Simulation summary

[GGA-PBE] Al6As5P in Cm, (010) surface, 6.0 Å film: ionisation energy = 5.44 eV
[r²SCAN] Li2TaSbO6 (11-20) in R-3, d_slab = 5.2 Å: ionisation energy = 6.93 eV
[GGA-PBE] AlBN2, sheet: ionisation energy = 5.31 eV
[optB88-vdW] Ge5SSe2Te2 (010) in Cm, d_slab = 4.0 Å: ionisation energy = 5.22 eV
[PBE+D3(BJ)] ordered In0.25Ga0.75P (010) in Cm, d_slab = 7.8 Å: ionisation energy = 5.31 eV
[GGA-PBE] anatase-type ZrO2 (110), d_slab = 5.7 Å: ionisation energy = 6.66 eV
[DFT-LDA] InGaSbAs (11-20) in P3m1, d_slab = 6.4 Å: ionisation energy = 5.10 eV
[GGA-PBEsol] Sc2AlN3 (10-10) in P-3m1, d_slab = 10.8 Å: ionisation energy = 4.01 eV